Calculations on trigonal Ce₂YO₃ (space group P3̄m1) with PBE (remark: doubtful) yield a density of electronic states g(E) within roughly 0.2 eV on either side of the Fermi level of 1.310 states/eV per atom.
Calculations on MnFe2 (space group P-3m1) (+1.5% biaxial strain in the (10-10) plane) with revTPSS yield a density of electronic states g(E) within roughly 0.2 eV on either side of the Fermi level of 1.054 states/eV per atom, a ⟨vF⟩ of 3.041 10⁵ m/s, a spin polarization near EF of 52.09 % and a largest local magnetic moment (spin contribution) of 2.109 μ_B.